BEEF-vdW run on ScAgS2 in P-3m1 finished: elastic Debye temperature = 210.8 K